Computed values

Compound, Space group, Functional, Result
NaLi2TaO4, I-42m, r2SCAN meta-GGA, ⟨V_Bader⟩(Na) 8.4 Å³; ⟨V_Bader⟩(Li) 3.1 Å³; ⟨V_Bader⟩(Ta) 11.2 Å³; ⟨V_Bader⟩(O) 17.3 Å³
AlIrF6, R-3, r2SCAN meta-GGA, G 43.3 GPa; E-modulus 102 GPa; transverse contraction ratio 0.18; ρ 6.12 g/cm^3; bulk modulus −V(∂P/∂V) 50.3 GPa; universal elastic anisotropy index 4.8
C17H11NdO11, P-1, r2SCAN+rVV10, effective mass of electrons 11.00 mₑ
PrSI, R-3m, r2SCAN+rVV10, enthalpy of formation -2.08 eV atom⁻¹
CuSeO4, C2221, r2SCAN meta-GGA, G 22.3 GPa; E-modulus 52.4 GPa; transverse contraction ratio 0.18; ρ 4.09 g/cm^3; bulk modulus −V(∂P/∂V) 25.4 GPa; universal elastic anisotropy index 2.0
Rb3AgHg2Cl9, P-3m1, r2SCAN+rVV10, DOS at E_F with SOC 0.26 per eV per atom
Ta5MnRu6, Immm, r2SCAN meta-GGA, enthalpy of formation -0.41 eV atom⁻¹
C8H8ClNO6, P-1, r2SCAN+rVV10, electric field gradient (EFG) V_zz at nitrogen nuclei 1.79 ×10²¹ V/m²; (V_xx − V_yy)/V_zz at the N site 0.73; magnitude of C_Q(N) 0.884 MHz; highest-frequency N NQR line 0.825 MHz; electric field gradient (EFG) V_zz at chlorine nuclei 0.49 ×10²¹ V/m²; (V_xx − V_yy)/V_zz at the Cl site 0.95